Calculated properties

formula & space group & system & method & remark & result \\
\hline
B$_{4}$P$_{3}$N & - & nanosheet & MACE-MPA-0 (machine-learned potential) & doubtful: the cell and its end members may not have kept one structure & enthalpy of mixing from the two-dimensional end members BN and BP of the same structure type 300.6 meV atom⁻¹ \\
NbTaC$_{2}$ & No. 51 & neutral antisite Nb on the Ta sublattice, pure-element reservoirs, 32-atom supercell & DFT-PBEsol & - & ΔE$_{f}$ 0.1 eV \\